| crystal | space group | system | method | remark | result |
|---|---|---|---|---|---|
| CsHgBiF6 | P312 | - | LDA | - | ΔHf -2.21 eV per atom |
| Li2ZnSnSTe3 | Cm | - | PET-OMat-S (machine-learned potential) | without LO-TO splitting | maximum zone-center phonon frequency (no LO-TO splitting) 369 cm⁻¹ |
| Sn5Pb3Si2 | Cm | - | LDA | - | density of states within about 0.2 eV of the Fermi energy 0.149 states/eV per atom |
| InPS3Se | P1 | +3% uniaxial strain along [001] | evGW@r²SCAN | - | calculated electronic band gap 3.84 eV |